First-principles data

alpha-quartz SiO2 (P3221), Au_i center, charge 0, spin 1/2, about C1 symmetry, nucleus: O with 2 Si at 1.62 to 1.63 Å, 3.07 Å from the atom with the most spin | HSE06 (remark: this charge is never the stable one) | isotropic part of the ¹⁷O hyperfine tensor: -13.3 MHz | anisotropic ¹⁷O hyperfine coupling constant b (A∥ = a + 2b): -1.30 MHz | electric quadrupole interaction constant eQV_zz/h of O-17: -5.47 MHz | EFG asymmetry parameter η: 0.25 | local spin population from Voronoi analysis: 0.016 electrons | integrated s spin density inside the atomic PAW sphere: 0.001 electrons
rutile TiO2 (P42/mnm), W on Ti's site, charge +1, spin 1/2, about D2h symmetry, nucleus: O with 3 Ti at 1.94 to 1.99 Å, 3.49 Å from the atom with the most spin, mean of 4 alike | PBEsol on HSE06 geometries | isotropic part of the ¹⁷O hyperfine tensor: -0.84 MHz | anisotropic ¹⁷O hyperfine coupling constant b (A∥ = a + 2b): -0.10 MHz | electric quadrupole interaction constant eQV_zz/h of O-17: 0.95 MHz | local spin population from Voronoi analysis: -0.001 electrons
monoclinic HfO2, Co_Hf center, charge +2, spin 3/2, about C1 symmetry, nucleus: O with 1 Co at 1.93 Å and 3 Hf at 2.22 to 2.67 Å, 1.93 Å from the atom with the most spin | r²SCAN on HSE06 geometries (remark: a lower, rearranged state exists; the ground state is unsure; in a test radical the isotropic part was over 25% off the all-electron value) | isotropic part of the ¹⁷O hyperfine tensor: -10.8 MHz | anisotropic ¹⁷O hyperfine coupling constant b (A∥ = a + 2b): -7.28 MHz
rutile GeO2 (P42/mnm), vacancy of Ge, charge 0, spin 1, about Cs symmetry, nucleus: O with 2 Ge at 1.73 to 1.77 Å, 2.49 Å from the atom with the most spin | PBEsol on HSE06 geometries (remark: a lower, rearranged state exists; the state is in doubt; the ground state is unsure) | isotropic part of the ¹⁷O hyperfine tensor: 0.81 MHz | anisotropic ¹⁷O hyperfine coupling constant b (A∥ = a + 2b): -2.59 MHz | electric quadrupole interaction constant eQV_zz/h of O-17: -8.12 MHz | local spin population from Voronoi analysis: 0.034 electrons
hexagonal La2O3, C_O center, charge -1, spin 1/2, on the O site with 6 La at a mean 2.73 Å, about D3d symmetry, nucleus: O with 4 La at 2.35 to 2.43 Å, 5.07 Å from the atom with the most spin, mean of 6 alike | DD-PBE0 on HSE06 geometries | isotropic part of the ¹⁷O hyperfine tensor: -3.00 MHz | anisotropic ¹⁷O hyperfine coupling constant b (A∥ = a + 2b): -0.90 MHz | electric quadrupole interaction constant eQV_zz/h of O-17: -0.51 MHz | local spin population from Voronoi analysis: 0.005 electrons
β-Si3N4, v_Si–O_i complex, charge -3, spin 1/2, about Cs symmetry, nucleus: O with 1 N at 1.33 Å, part of the defect and with the most spin | PBEsol on HSE06 geometries | isotropic part of the ¹⁷O hyperfine tensor: -30.2 MHz | anisotropic ¹⁷O hyperfine coupling constant b (A∥ = a + 2b): -84.6 MHz | electric quadrupole interaction constant eQV_zz/h of O-17: 13.9 MHz | local spin population from Voronoi analysis: 0.507 electrons
InGaZnO4 (P2/m), Mg on Zn's site next to interstitial F, Ga and Zn ordered in rows, charge 0, spin 1/2, about C1 symmetry, nucleus: O with 1 Ga at 1.81 Å, 1 Zn at 2.08 Å and 1 Mg at 2.18 Å, with the most spin | HSE06 (remark: a lower, rearranged state exists) | isotropic part of the ¹⁷O hyperfine tensor: -44.8 MHz | anisotropic ¹⁷O hyperfine coupling constant b (A∥ = a + 2b): -101 MHz | electric quadrupole interaction constant eQV_zz/h of O-17: -9.87 MHz | EFG asymmetry parameter η: 0.55 | local spin population from Voronoi analysis: 0.631 electrons | integrated s spin density inside the atomic PAW sphere: 0.010 electrons
ordered Hf0.5Zr0.5O2 (Pc), N_O center, polar orthorhombic phase, Hf and Zr in alternate (001) planes, charge +2, spin 1/2, on the O site with 2 Hf and 1 Zr at a mean 2.11 Å, about C1 symmetry, nucleus: O with 1 N at 1.38 Å, 2 Hf at 2.21 to 2.29 Å and 1 Zr at 2.45 Å, 1.38 Å from the atom with the most spin | r²SCAN on HSE06 geometries (remark: in a test radical the isotropic part was over 25% off the all-electron value) | isotropic part of the ¹⁷O hyperfine tensor: -24.0 MHz | anisotropic ¹⁷O hyperfine coupling constant b (A∥ = a + 2b): -24.5 MHz
rock-salt MgO, B_Mg center, charge 0, spin 1/2, about C3v symmetry, nucleus: O with 6 Mg at 2.09 to 2.12 Å, 2.99 Å from the atom with the most spin | HSE06 | isotropic part of the ¹⁷O hyperfine tensor: -7.49 MHz | anisotropic ¹⁷O hyperfine coupling constant b (A∥ = a + 2b): -0.35 MHz | electric quadrupole interaction constant eQV_zz/h of O-17: 0.48 MHz | EFG asymmetry parameter η: 0.00 | local spin population from Voronoi analysis: 0.002 electrons | integrated s spin density inside the atomic PAW sphere: 0.001 electrons
baddeleyite (ZrO2), Ge_Zr center, charge -1, spin 1/2, about C1 symmetry, nucleus: O with 1 Ge at 1.87 Å and 2 Zr at 2.11 to 2.12 Å, 1.87 Å from the atom with the most spin | r²SCAN on HSE06 geometries (remark: this charge is never the stable one; in a test radical the isotropic part was over 25% off the all-electron value) | isotropic part of the ¹⁷O hyperfine tensor: -21.9 MHz | anisotropic ¹⁷O hyperfine coupling constant b (A∥ = a + 2b): -9.83 MHz
theta-Al2O3 (C2/m), N_O center, charge 0, spin 1/2, on the O site with 3 Al at a mean 1.79 Å, about Cs symmetry, nucleus: O with 3 Al at 1.75 to 1.87 Å, 2.85 Å from the atom with the most spin, mean of 2 alike | DD-PBE0 on HSE06 geometries | isotropic part of the ¹⁷O hyperfine tensor: -2.36 MHz | anisotropic ¹⁷O hyperfine coupling constant b (A∥ = a + 2b): -2.16 MHz | electric quadrupole interaction constant eQV_zz/h of O-17: 2.96 MHz | local spin population from Voronoi analysis: 0.010 electrons
sinoite (Si2N2O), v_O center, charge +1, spin 1/2, about Cs symmetry, nucleus: O with 2 Si at 1.62 to 1.63 Å, 4.13 Å from the atom with the most spin, mean of 2 alike | HSE06 (remark: this charge is never the stable one) | isotropic part of the ¹⁷O hyperfine tensor: -1.49 MHz | anisotropic ¹⁷O hyperfine coupling constant b (A∥ = a + 2b): -0.54 MHz | electric quadrupole interaction constant eQV_zz/h of O-17: -5.48 MHz | EFG asymmetry parameter η: 0.07 | local spin population from Voronoi analysis: 0.003 electrons | PAW-sphere p spin population of the atom: 0.002 electrons
rutile SnO2, Si_Sn center, charge +1, spin 1/2, about C2v symmetry, nucleus: O with 1 Si at 1.82 Å and 2 Sn at 2.12 to 2.14 Å, 2.64 Å from the atom with the most spin, mean of 4 alike | PBEsol on HSE06 geometries | isotropic part of the ¹⁷O hyperfine tensor: -2.13 MHz | anisotropic ¹⁷O hyperfine coupling constant b (A∥ = a + 2b): -8.77 MHz | electric quadrupole interaction constant eQV_zz/h of O-17: 5.48 MHz | local spin population from Voronoi analysis: 0.054 electrons
4H-SiC, H_i–O_i complex, 4H polytype, charge 0, spin 1/2, about C1 symmetry, nucleus: O with 1 C at 1.41 Å and 2 Si at 1.73 to 1.87 Å, part of the defect, 1.87 Å from the atom with the most spin | HSE06 (remark: this charge is never the stable one) | isotropic part of the ¹⁷O hyperfine tensor: -62.6 MHz | anisotropic ¹⁷O hyperfine coupling constant b (A∥ = a + 2b): -0.36 MHz | electric quadrupole interaction constant eQV_zz/h of O-17: 9.63 MHz | EFG asymmetry parameter η: 0.54 | local spin population from Voronoi analysis: 0.012 electrons | integrated s spin density inside the atomic PAW sphere: 0.006 electrons
bixbyite In2O3 (Ia-3), F_O–Mg_In complex, charge +1, spin 1/2, on the In site with 6 O at a mean 2.18 Å, about C1 symmetry, nucleus: O with 2 In at 2.19 to 2.29 Å and 1 Mg at 2.22 Å, with the most spin | PBEsol on HSE06 geometries | isotropic part of the ¹⁷O hyperfine tensor: -21.4 MHz | anisotropic ¹⁷O hyperfine coupling constant b (A∥ = a + 2b): -76.5 MHz | electric quadrupole interaction constant eQV_zz/h of O-17: -8.09 MHz | local spin population from Voronoi analysis: 0.525 electrons
zircon-type ZrSiO4, v_O center, charge -1, spin 1/2, about Cs symmetry, nucleus: O with 1 Si at 1.63 Å and 2 Zr at 2.14 to 2.26 Å, 3.98 Å from the atom with the most spin, mean of 2 alike | HSE06 | isotropic part of the ¹⁷O hyperfine tensor: -5.81 MHz | anisotropic ¹⁷O hyperfine coupling constant b (A∥ = a + 2b): -0.71 MHz | local spin population from Voronoi analysis: 0.011 electrons | integrated s spin density inside the atomic PAW sphere: 0.001 electrons | PAW-sphere p spin population of the atom: 0.002 electrons